DFT results

Compound	Case	Functional	Remark	Atoms-in-molecules (AIM) charge of the reacting W atom at the transition state [e]	Atoms-in-molecules (AIM) charge of the reacting Hf atom at the transition state [e]	Atoms-in-molecules (AIM) charge of the reacting N atom at the transition state [e]
bare W(110) surface	reaction Hf(NMe2)4 → Hf(NMe2)3* + NMe2* (Hf(NMe2)4 = tetrakis(dimethylamido)hafnium) at a full inhibitor layer of tris(dimethylamino)(methyl)silane (bound by SiMe(NMe2)3 → SiC5H15N2* + C2H6N*; 1.3 per nm²), lateral cell area: 1.48 nm²	r2SCAN+rVV10	the inhibitors move aside, over an unknown barrier	0.28	2.37	-1.21